Simulation summary

| formula | theory | remark | common logarithm of the number of holes per cubic centimeter | common logarithm of the solubility per cubic centimeter | supersaturation in energy terms [eV] |
|---|---|---|---|---|---|
| boron-doped 4H-SiC with a doping concentration of 10^19.1 cm⁻³, grown at 2200 °C, an anion share of 1 and a hydrogen pressure of 10^−1 bar | HSE06 defect energies in mass action | hydrogen from H2 or its compound with the anion, whichever gives it the lower chemical potential | 17.71 | 19.49 | -0.325 |